With harmonic transition-state theory on rev-vdW-DF2, we obtain for the reaction AlH2(dmap)* → AlH(dmap)* + H* on Al/Cu-terminated θ-CuAl2(101) (dmap: 1-dimethylamino-2-propoxide) (remark: this method missed its lab check on barriers; the path may not begin at the reactant's pose) a log10 of the site-normalized backward rate constant in s⁻¹ at unit coverages, 300 °C of 7.2 and a log10 of the fraction of gas-phase collisions with the surface that lead to reaction at 300 °C of 0.0. With GGA-PBEsol, we obtain for a lone Mo adatom on the Pt-alloyed Al(111) surface, with Pt in 25% of top-layer sites (remark: the same calculation in r2SCAN+rVV10 missed its lab check on metal adatoms; a lower site may have been missed; the adatom is metastable, as it's lower once it enters or rearranges the surface; the added element's arrangement is assumed) an energy of adsorption from the free atom (negative for stable adsorption) of -3.344 eV. With r2SCAN+rVV10//rev-vdW-DF2, we obtain for SiHI₂ on O-precovered (12.3 O/nm²) Ru/Si-terminated CsCl-type RuSi(110) (0.97 nm² cell) (remark: the same calculation in rev-vdW-DF2 missed its lab check on clean surfaces; the surface itself rearranges; the layer rearranges into a lower form than its reference; the search may have missed a lower arrangement of the layer; may include a further rebuilding of the surface) a formation energy w.r.t. HI(g) + SiH₄(g) + H₂(g) of -1.91 eV and a change in adsorption energy relative to the clean surface (positive = weaker binding) of 1.73 eV. Calculations on a freestanding NW (wire axis ∥ [101̄0], D = 0.74 nm) of Al₃Pd₂ in #164 (20 atoms per repeat, as Al12Pd8) with RPBE on rescaled r2SCAN geometries (remark: this method missed its lab check on elements' work functions; partly reconstructed from the ideal cut; a lower structure may have been missed) yield a work function of 4.22 eV. With r2SCAN+rVV10, we obtain for a surface O atom (bonded to Hf, and to Hf of the adsorbate; 0.7 Å above the adsorbate-free surface's top heavy atom) beside the adsorbed product of the step O-H* + (O)2HfCl2* → (O)3HfCl* + HCl (earlier: HfCl4 binds at O-H and loses Cl as HCl, then the grafted group loses Cl as HCl to another O-H) on hydroxylated m-HfO₂(001) at a bridging OH coverage of 7.6 nm⁻² (coverage 0.95 per nm²) (remark: the product may have lower forms) an interatomic distance between bonded O and Hf atoms of 1.99 Å and a length of the O-Hf bond to the adsorbed species of 1.95 Å. Calculations on an N vacancy with added H near the interface of Al2SiO5 on GaN(0001) (0.8 Å into the GaN from interface 2, the N face, (000-1), of GaN against Al2SiO5) with HSE (remark: one site in one model; a metastable level; the passivant doesn't stay bonded at the defect; includes a wider rearrangement of the stack; its depth differs with its charge; this method missed its lab check) yield an Et − Ev (+2/+1), GaN of 3.14 eV. Calculations on C substituting for Ge at the Lomer dislocation in Ge in #227 (Burgers vector 1/2⟨110⟩, line along ⟨110⟩, glide plane (001), core structure: 5/7 ring, one defect per 16.1 Å of line) with r²SCAN (remark: this method missed its lab check in Si; the clean dislocation would itself be charged; the crystal between the cell's cores is strongly sheared) yield a defect–dislocation binding energy for q = 0, positive for attraction of 1.57 eV. Calculations on a C atom (in a molecule with no bond to the surface; bonded to 3 H and C; one of 3 alike) of intact adsorbed tBuCOOH on hydroxylated α-Al2O3(0001), with 15.3 bridging OH per nm² (coverage 0.73 per nm²) with PBEsol ΔSCF on r2SCAN+rVV10 geometries (remark: not checked against measurements) yield a core-level C 1s binding-energy shift (relative to C bonded to 3 H and C in gaseous tBuCOOH, a mean over 3 such atoms) of -0.89 eV. With B3LYP-D4/C-PCM with no outer waters, we obtain for [VCl₅(H₂O)] dissolved in water (octahedral, singlet) a max. harmonic vib. freq. of 3794 cm^-1. Calculations on one H2O molecule in a-Nb₂O₅ with r2SCAN+rVV10 (remark: not checked against measurements; a learned potential made the glass; for the intact gas, which may also react with the glass; in some cells one of the path's saddles is unconfirmed, so the barrier may be too low, or a lower path may be missing, or what the saddle joins is unconfirmed, or the barrier is only a lower bound for its path, or the energy may include a settling of the glass) yield a median percolation barrier for permeation through 5 glass cells, each measured from the free gas of 0.08 eV and a permeation barrier including zero-point energy, from the gas phase to the top of the easiest path through the glass (median over 5 cells) of 0.19 eV. Calculations on V_O near the interface of amorphous SiO₂ deposited on monolayer MoS₂ (4.5 Å into the amorphous SiO2 from interface 1, total charge +1, reaction: Si-H-Si → Si-Si + H on a nearby anion) with r2SCAN+rVV10 + harmonic transition-state theory (remark: one path at one site in one model; the products have a lower arrangement; only H's modes are counted; no tunnelling; not checked against measurements) yield a hydrogen-to-deuterium isotope effect on the backward reaction rate at 125 °C of 3.9 and a hydrogen-to-deuterium isotope effect on the backward reaction rate at 400 °C of 2.3. Calculations on the Fe_Si defect in zincblende SiGe (an ordered alloy, charge -1, spin 5/2, about Td symmetry, nucleus: Si with 4 Ge at 2.39 to 2.40 Å, 7.85 Å from the atom with the most spin, mean of 12 alike) with HSE (remark: the ground state is unsure; the isotropic part lacks core polarization) yield a ²⁹Si HFC Axx (principal value of smallest magnitude) of -0.76 MHz, a ²⁹Si hyperfine parameter A2 (principal values ordered by magnitude) of -0.80 MHz and a ²⁹Si HF tensor principal value Aii (largest in magnitude) of -1.46 MHz. Calculations on an In atom (bonded to 5 O; 2.85 Å from the defect) at an O vacancy holding two H (charge +2; as one H on metal and a hydroxyl; the missing O was bonded to 2 In and 2 Zn; nearest metals Zn at 1.9 Å, Zn at 1.9 Å, In at 2.6 Å, In at 2.9 Å and Zn at 3.3 Å) in amorphous InZnO_x (In/Zn = 1/5) with LAK on r2SCAN geometries (remark: such values missed their lab check, which had only other elements; a learned potential made the glass) yield a C_Q(¹¹⁵In) of 248 MHz. With rev-vdW-DF2, we obtain for the reaction H2O2* → OOH* + H* on Rh(111) precovered with 3.0 CH2CHCH2 per nm² (1.01 nm² cell) (remark: this method missed its lab check on clean surfaces' barriers; a reactant or product has no intact minimum; the clean surface's value is doubtful) a transition-state energy relative to that on the clean surface, both referenced to the gas phase of 0.07 eV. With r2SCAN on HSE06 geometries, we obtain for the Mn_Ga–Cd_Ga center in wurtzite GaN (charge 0, spin 3/2, about Cs symmetry, nucleus: Ga with 4 N at 1.94 to 1.97 Å, 3.17 Å from the atom with the most spin, mean of 2 alike) a ⁶⁹Ga nuclear quadrupole coupling eQV_zz/h of 7.53 MHz and an atomic spin population (Voronoi partitioning) of 0.006 electrons. With PBEsol on HSE06 geometries, we obtain for a defect pair of hydrogen in an interstitial position and vanadium at the silicon position in 4H-SiC in #186 (4H polytype, charge -2, spin 1, on the quasi-cubic site of Si, about Cs symmetry, nucleus: Si with 4 C at 1.83 to 1.90 Å, 3.16 Å from the atom with the most spin, mean of 3 alike) an atomic spin population (Voronoi partitioning) of 0.013 electrons. Calculations on Si–O bond cleavage in Si(OH)₂F-OSiH₃ (a cluster model of SiO₂) by F⁻ in aqueous solution (4 further explicit waters, etchant at 1 mol/L, associative path) with ωB97M-V/C-PCM//B3LYP-D4 (remark: this method missed its lab check) yield a relative Gibbs energy of the pre-reactive complex (25 °C, separated reactants as zero) of -4.0 kJ mol⁻¹, an activation free energy from the separated reactants to the first transition state (Si–F bond formation) at 25 °C of 15.4 kJ mol⁻¹, a free energy of the adduct intermediate relative to the isolated reactants at 25 °C of -7.3 kJ mol⁻¹, a ΔG_TS2 relative to the free reactants (Si-O breaking, T = 25 °C) of 50.9 kJ mol⁻¹ and a product-complex free energy at 25 °C, referenced to the free reactants of 18.9 kJ mol⁻¹. Calculations on the band of the Al-O stretch of OH bonded to Al (mixed with the bend of OH bonded to Al; motion of the slab's own bonds; 4 modes per cell) at the reacting site before the step O-H* + HfCl4 → O-HfCl3* + HCl on AlN(101̄0) slab with a single H adsorbed on every top-layer N and a single OH on every top-layer Al (0.9 nm² cell) with HSE06-D3(BJ) yield a ⟨d⟩ of the stretching bonds of 1.734 Å. Calculations on the V_O–F_O center in zircon (ZrSiO₄) (charge 0, spin 1/2, about Cs symmetry, nucleus: Si with 2 O at 1.68 Å, with the most spin) with PBEsol on HSE06 geometries (remark: this charge is never the stable one; the isotropic part lacks core polarization) yield an A_iso(²⁹Si) of -18.4 MHz and a ²⁹Si anisotropic HFCC A_aniso (A∥ = A_iso + 2A_aniso) of -44.6 MHz. With HSE06 on r2SCAN geometries, we obtain for an O atom (neighbours Ga at 1.84 Å (which has 4 O), Zn at 1.87 Å (4 O), In at 2.12 Å (5 O); 3.91 Å from the defect) at an O vacancy holding one H (charge -1; as H on metal; the missing O was bonded to 2 In and 1 Ga; nearest metals In at 1.6 Å, In at 2.1 Å, Ga at 2.4 Å, Zn at 3.6 Å and In at 3.9 Å) in amorphous indium gallium zinc oxide with an atomic ratio of In:Ga:Zn = 10:1:1 (remark: such values missed their lab check; a learned potential made the glass; it may ionize in a larger cell; metals trap two of the electrons, and in HSE06 such forms are almost never as stable as charge +1) a NQCC C_Q for ¹⁷O of 4.34 MHz and a ηQ of 0.37. Calculations on an ordered monolayer of the amine C10H6F17N (R-NH2 → RNH2*, R = 1H,1H,2H,2H-perfluorodecyl) on bare Pt(111) with BEEF-vdW on rev-vdW-DF2 geometries (remark: not checked against measurements; a small difference, which magnifies errors) yield a ΔE per added molecule (2.50 → 3.00 molecules/nm², ΔE < 0 favorable) of -0.3 eV and a ΔE per added molecule (3.00 → 3.75 molecules/nm², ΔE < 0 favorable) of -1.6 eV. With ωB97X-D3(BJ), we obtain for gaseous VO(N(CH3)2)Cl2 a permanent electric dipole moment (μ) of 4.99 D. With r²SCAN, we obtain for Zn₂SnO₄ (P₄₁₂₂), with 6.25% of Zn replaced by Zr (1.5 × 10^21 cm^-3) (periodic array of neutral dopants, site beside 6 O, at the undoped r2SCAN lattice, site symmetry 2, no spin-orbit coupling) (remark: the same calculation in HSE06 missed its lab check; another form is close in energy, and other methods may prefer it) a ΔEBM (pristine host, rigid-band model, equal electron density) of 1.912 eV, a m*_opt (undoped host, rigid bands, same electron concentration) of 0.591 m_e and a bare plasma energy for the same number of electrons in the rigid bands of the undoped host of 2.68 eV. With LAK on r2SCAN geometries, we obtain for an O atom (bonded to 2 In and 2 Ga; 2.72 Å from the defect) at an O vacancy with one H 3.2 Å away (charge -1; as H on metal; the missing O was bonded to 1 In, 1 Ga and 2 Zn; the metals nearest to the vacant site are Ga at 1.5 Å, In at 1.9 Å, Zn at 2.2 Å, In at 3.0 Å and In at 3.6 Å) in amorphous In-Ga-Zn oxide (In:Ga:Zn = 2:1:2) (remark: such values missed their lab check; a learned potential made the glass; metals trap two of the electrons, and in HSE06 such forms are almost never as stable as charge +1) a NQCC C_Q for ¹⁷O of -2.66 MHz. With G0W0@ωB97X-D3(BJ)//ωB97X-D3(BJ), we obtain for gaseous Sn(CF3) (name: (trifluoromethyl)tin) (remark: not checked against measurements) a binding energy of occupied level 1 counted down from the HOMO, degenerate levels counted once of 7.7 eV, a binding energy of occupied level 2 counted down from the HOMO, degenerate levels counted once of 10.0 eV, a binding energy of occupied level 3 counted down from the HOMO, degenerate levels counted once of 10.3 eV, a binding energy of occupied level 4 counted down from the HOMO, degenerate levels counted once of 14.1 eV, a binding energy of occupied level 5 counted down from the HOMO, degenerate levels counted once of 14.7 eV and a binding energy of occupied level 6 counted down from the HOMO, degenerate levels counted once of 14.9 eV. With HSE06 on r2SCAN+rVV10 geometries, we obtain for the (101̄0)-oriented 180° domain wall in Al₀.₅₀₀Zn₀.₂₅₀Hf₀.₂₅₀N with the wurtzite structure (the zigzag inversion boundary IDB*, one random arrangement of 216 sites) (remark: not checked against measurements) a domain wall energy per unit area of 160 mJ/m² and an average domain wall migration barrier per unit area for a one-step advance of a flat wall of 265 mJ/m². Calculations on the vapor-phase ligand metathesis of AlH₂(C₂H₅) with SiH₄ giving AlH₃ and SiH₃CH₂CH₃ with r2SCAN-D4//ωB97X-D3(BJ) (remark: not checked against measurements) yield a ΔH_rxn at 298 K of -1.6 kJ mol⁻¹. Calculations on Ga on Sn's site next to interstitial H in rutile SnO2 in P42/mnm (charge 0, Cs symmetry, local vibrational mode: the 3rd highest of 4, a bend or wag of H across its bond to O) with r²SCAN yield a fractional contribution of the defect's hydrogen atom to the kinetic energy of the mode of 0.87, a fractional contribution to the kinetic energy of the mode from one oxygen atom located 0.98 Å from the defect hydrogen of 0.10 and an inclination to the c axis of the motion of the hydrogen atom in the defect of 0 °. With r²SCAN, we obtain for a Zn atom (bonded to 4 O; 3.77 Å from the defect) at an O vacancy (charge +2; the missing O was bonded to 2 In, 1 Ga and 1 Zn; nearest metals In at 2.3 Å, Zn at 2.5 Å, Ga at 2.8 Å, In at 2.8 Å and Ga at 3.0 Å) in amorphous In-Ga-Zn oxide (In:Ga:Zn = 1:1:2) (remark: such values missed their lab check; a learned potential made the glass) a zinc-67 quadrupolar coupling C_Q of -26.3 MHz and a ηQ of 0.34. With GGA-PBEsol, we obtain for Hf in P63/mmc (in tension along [2-1-10], other stresses relaxed) (remark: the same calculation in r2SCAN missed its lab check) an ideal tensile strength σ_ideal at the first Cauchy stress maximum of 5.34 GPa. With r2SCAN+rVV10, we obtain for a top Zn atom (originally bonded to 5 F) carrying 1 CH3 (the surface has 1 F fewer) on ZnF₂ (101) (1.32 nm² cell) a Bader net atomic charge (NAC) of Zn of 1.20 e, a sum of the Bader charges of the ligands of -0.38 e, an outward relaxation of the Zn atom of 0.30 Å, a shortest surface bond of the Zn atom of 1.99 Å and a number of bonds still linking the Zn atom to the surface of 3. Calculations on an In atom (bonded to 6 O; 2.63 Å from the defect) at interstitial H (charge -1; as a hydroxyl; nearest metals In at 2.4 Å, In at 2.6 Å, In at 2.6 Å, In at 2.9 Å and In at 2.9 Å) in amorphous In₂O₃ with LAK on r2SCAN geometries (remark: such values missed their lab check, which had only other elements; a learned potential made the glass; it may ionize in a larger cell; metals trap two of the electrons, and in HSE06 such forms are almost never as stable as charge +1; includes a lasting rearrangement of the glass) yield a C_Q(¹¹⁵In) of -319 MHz.